First-principles data

Task: estimate the OFR2 result for a Bi_Be center in zinc-blende BeSe (space group F-43m, #216) (site fraction 1/27) (remark: doubtful: it includes the strain energy of another functional's geometry).
Answer: substitutional energy 5.0 eV

Task: estimate the DFT-PBEsol result for a Bi_Si center in Sr₃Pd₇Si₂ (space group C2/m, #12) (site fraction 1/6).
Answer: substitutional energy 2.2 eV

Task: estimate the DFT (LDA) result for Ag substituting for Bi (site 2 of 3) in nevskite (BiSe) (space group P-3m1) (1 in 18) (remark: doubtful).
Answer: substitutional energy 0.9 eV

Q: What does DFT-PBEsol give for a Ga_Sn center in Ag₆InSn (space group P-6m2, #187) (site fraction 1/6)?
A: The substitutional energy is 0.1 eV.

Q: What does r2SCAN+rVV10 give for a Bi_Si center in Hf₅Si₃ (space group P6₃/mcm, #193) (site fraction 1/12)?
A: The substitutional energy is 2.1 eV.

Q: What does GAM give for a Zr_Ta center (site 3 of 4) in TaW (space group P-1, #2) (site fraction 1/16)?
A: The substitutional energy is 0.9 eV.

Q: What does optB88-vdW give for V substituting for Si in Ta2Si (space group I4/mcm) (1 in 8) (remark: doubtful: it includes the strain energy of another functional's geometry)?
A: The substitutional energy is 1.7 eV.

Q: What does DFT-HSE06 give for a S_C center (next to 3 Hf and 3 Zr) in Hf₄Zr₃C₂N₅ (space group Cm, #8) (site fraction 1/6) (remark: doubtful: it includes the strain energy of another functional's geometry)?
A: The substitutional energy is 0.2 eV.

Q: What does DFT-r2SCAN give for a Ge_In center (site 2 of 2) in ordered In₀.₆Al₀.₄As (space group I-4m2, #119) (site fraction 1/9)?
A: The substitutional energy is 1.5 eV.

Q: What does DFT-HSE06 give for a Zn_Ga center (site 3 of 3) in ScRh₆Ga₅ (space group C2/m, #12) (site fraction 1/15)?
A: The substitutional energy is 0.0 eV.

Q: What does vdW-DF give for Re substituting for V in scheelite-type ScVO4 (space group I41/a) (1 in 8) (remark: doubtful: it includes the strain energy of another functional's geometry)?
A: The substitutional energy is 4.3 eV.

Task: estimate the DFT-r2SCAN result for a P_As center in Cu₅SnAs (space group P4/mmm, #123) (site fraction 1/4).
Answer: substitutional energy -0.4 eV

Task: estimate the DFT-r2SCAN result for an In_Ga center (3-fold site) in FeGa₃ (space group P4₂/mnm, #136) (site fraction 1/24).
Answer: substitutional energy 0.5 eV

Task: estimate the DFT-PBEsol result for an Al_Zn center in BaPtZn (space group P6₃/mmc, #194) (site fraction 1/12).
Answer: substitutional energy -0.2 eV

Task: estimate the DFT-HSE06 result for a Pb_In center (6-fold site) in MgSnIn₄S₈ (space group R3m, #160) (site fraction 1/8) (remark: doubtful: it includes the strain energy of another functional's geometry).
Answer: substitutional energy 0.7 eV

Task: estimate the DFT-r2SCAN result for a Cl_S center (site 1 of 6) in ordered Cd₀.₈₇₅Hg₀.₁₂₅S₀.₇₅Te₀.₂₅ (space group P3m1, #156) (site fraction 1/18).
Answer: substitutional energy 0.5 eV

Task: estimate the LAK result for a Cs_Ba center (6-fold site) in Ba₃SeO₆ (space group R-3, #148) (site fraction 1/9) (remark: doubtful: it includes the strain energy of another functional's geometry).
Answer: substitutional energy 4.9 eV

Task: estimate the PET-OMAD-S (machine-learned potential) result for a N_P center in TaP (space group I4₁md, #109) (site fraction 1/18).
Answer: substitutional energy 1.1 eV

Task: estimate the r2SCAN-L result for a Ca_Sr center in Sr₂WAgO₆ (space group C2/m, #12) (site fraction 1/6) (remark: doubtful: it includes the strain energy of another functional's geometry).
Answer: substitutional energy 0.1 eV

Q: What does MACE-MPA-0 (machine-learned potential) give for B substituting for Ga in In3GaN4 (space group P-4m2) (1 in 8)?
A: The substitutional energy is 1.3 eV.

Q: What does PET-MAD-S 1.6 (machine-learned potential) give for a Bi_Te center (site 3 of 4) in TiMo₃Te₈ (space group Pmm2, #25) (site fraction 1/16) (remark: doubtful: it includes the strain energy of another functional's geometry)?
A: The substitutional energy is 1.3 eV.

Q: What does DFT-PBEsol give for Hg substituting for Zn (site 2 of 2) in Sr4Pd5Zn3 (space group P-6m2) (1 in 9)?
A: The substitutional energy is -0.2 eV.

Q: What does PET-OMat-S (machine-learned potential) give for a Cu_Rh center (14-fold site) in Ti₂FeRh₅B₂ (space group P4/mbm, #127) (site fraction 1/20)?
A: The substitutional energy is 1.2 eV.

Task: estimate the vdW-DF result for Bi substituting for Se (site 2 of 2) in Pb3SSeTe (space group P3m1) (1 in 6) (remark: doubtful: it includes the strain energy of another functional's geometry).
Answer: substitutional energy 2.3 eV